The neutral point defect O$_{\mathrm{i}}$ in Pt$_5$InP (P4/mmm, tetragonal) (28-atom supercell, referenced to the pure elements) was studied in PBEsol, where its formation energy equals 1.57 eV.
A neutral Rh-on-Cu antisite (next to 8 Al and 6 Cu) in RhCu5Al6 (Pmmm) (24-atom cell, from the pure elements) was studied in PET-MAD-S 1.6 (machine-learned potential), where its formation energy equals -2.21 eV.